Task: estimate the r2SCAN, under hydrostatic pressure result for Mn3YBa2O7 (Pmmm, no. 47).
Answer: hydrostatic bulk modulus 126 GPa